Al4 Cu1 Ni1 Ru2 (100) (space group I4mm, tetragonal), thickness t = 10.0 Å by HSE06 -> electronic density of states near the Fermi level (within about 0.2 eV) 0.386 states/eV per atom
Fe3 Si1 W2 (space group P6_3/mmc, hexagonal), Hf on the W site, with 8.33% hafnium by rev-vdW-DF2 -> electronic density of states near the Fermi level (within about 0.4 eV) 1.130 states/eV per atom, spin polarization ratio near the Fermi energy -26.18 %, total spin magnetic moment of the cell 24.29 μB, maximum atom-resolved spin moment 1.373 μB
RhCo6Ni (space group P4/mmm) by PBEsol -> calculated band gap E_g 0.00 eV
BaMg2PNO8 (space group P3) by HSE06 (remark: doubtful: the cell and its end members may not have kept one structure) -> BaMg2P2O8–BaMg2N2O8 mixing energy (P-3 endmembers as reference) 18.42 meV/atom
Ge2 Pd7 Sc1 (space group I4/mmm, tetragonal) by HSE06 -> calculated band gap E_g 0.00 eV
MnCu3In4 (space group I4/mmm) by r2SCAN (remark: doubtful) -> ΔE_f 0.08 eV/atom
Ag1 La1 Se3 Sr1 (space group P2_1/m, monoclinic) by PBEsol -> electron band mass 0.33 m_0
Ruddlesden-Popper Rb3Cd2Cl7 (001), thickness t = 13.1 Å by PBEsol -> surface energy σ 0.10 J/m^2
delta-molybdenum mononitride (space group P6_3mc, hexagonal), Ir on the Mo site (site 1 of 2), with 12.5% iridium by HSE06 -> electronic density of states near the Fermi level (within about 0.4 eV) 0.241 states/eV per atom
Mg4Pt2Ga3, (100) film, about 14 Å thick (on the ordered crystal's own axes), with Al for the outermost Mg by r2SCAN -> WF 4.19 eV
F5 K1 N2 O2 S1 (space group P2_1/m, monoclinic), Se on the S site, on 1 of 4 sublattice sites by r²SCAN+D3(BJ) (remark: doubtful) -> unit-cell edge length c 10.64 Å
niobium diselenide (space group P6_3/mmc, hexagonal), Sb on the Se site (site 2 of 2), on 1 of 32 sublattice sites by rev-vdW-DF2 -> electronic density of states near the Fermi level (within about 0.4 eV) 0.642 states/eV per atom
zincblende SiGe (space group F-43m, cubic), Ru on the Si site, on 1 of 16 sublattice sites by PBEsol -> energy of substitution 1.49 eV
Au2 Cu1 Ta1 (110) (space group P4/mmm, tetragonal), thickness t = 4.1 Å by r2SCAN -> electronic density of states near the Fermi level (within about 0.2 eV) 0.702 states/eV per atom
vanadium(III) chloride (space group R-3, rhombohedral), two-dimensional crystal, 1L by rev-vdW-DF2 -> WF 5.97 eV
Ga4 Ir1 Ru2 Sr1 (space group R-3m, rhombohedral), Ni on the Ir site, on 1 of 4 sublattice sites by PBEsol -> electronic density of states near the Fermi level (within about 0.4 eV) 0.519 states/eV per atom
In2 N4 Sc1 Y1 (space group P4mm, tetragonal) by HSE06 -> calculated largest eigenvalue gap in the neighborhood of the Fermi level 1.612 eV, calculated E_LUMO − E_HOMO 1.612 eV
Heusler HfCo2Sn (space group Fm-3m, cubic), Fe on the Co site, on 1 of 16 sublattice sites by PBEsol -> unit cell dimension a 6.170 Å, mean dopant–neighbour distance over the 8 closest atoms 2.664 Å, volume change per atom -0.092 %
Cd1 K1 Rb1 Sn1 (space group Amm2, orthorhombic) by r2SCAN -> Hill-averaged shear modulus G_H 7.69 GPa, Young's modulus E in the Hill approximation 19.62 GPa, Poisson's ratio (Hill) 0.276, polycrystalline longitudinal sound velocity 2.592 km s⁻¹, transverse acoustic velocity v_T in polycrystalline form 1.442 km s⁻¹, θ_D from the mean sound velocity 139.9 K
Hg8 Se1 Te7 (space group P-42m, tetragonal) by PET-MAD-S 1.6+D3(BJ) (machine-learned potential) -> Hill-averaged shear modulus G_H 10.70 GPa, Young's modulus E in the Hill approximation 29.56 GPa, C11 47.62 GPa, C12 38.31 GPa, C13 38.44 GPa, C33 49.28 GPa
Al1 In2 N4 Sc1 (space group R-3m, rhombohedral) by HSEsol -> calculated largest eigenvalue gap in the neighborhood of the Fermi level 2.935 eV, calculated E_LUMO − E_HOMO 2.935 eV
Mg8 Pd2 Sn3 (100) (space group Cmmm, orthorhombic), thickness t = 13.0 Å by r2SCAN -> surface energy σ 0.56 J/m^2
lithium orthoniobate (100) (space group I4/mmm, tetragonal), thickness t = 10.2 Å by optB88-vdW (remark: doubtful: it includes the strain energy of another functional's geometry) -> surface energy σ 0.78 J/m^2
Ag1 In5 (space group I4/mcm, tetragonal), Cd on the In site (9-fold site), on 1 of 20 sublattice sites by SevenNet-l3i5 (machine-learned potential) -> energy of substitution -0.01 eV